| crystal | theory | remark | specific heat capacity in the harmonic approximation at 100 K [J/g·K] | specific heat capacity in the harmonic approximation at 150 K [J/g·K] | specific heat capacity in the harmonic approximation at 200 K [J/g·K] | specific heat capacity in the harmonic approximation at 250 K [J/g·K] | specific heat capacity in the harmonic approximation at 300 K [J/g·K] | specific heat capacity in the harmonic approximation at 400 K [J/g·K] |
|---|---|---|---|---|---|---|---|---|
| calcium-titanium-zirconium-nickel metallic glass (54 at.% Ca, 21 at.% Ti, 18 at.% Zr and 7 at.% Ni) | r²SCAN | a learned potential made the glass; the alloy has partly unmixed | 0.348 | 0.410 | 0.437 | 0.451 | 0.459 | 0.467 |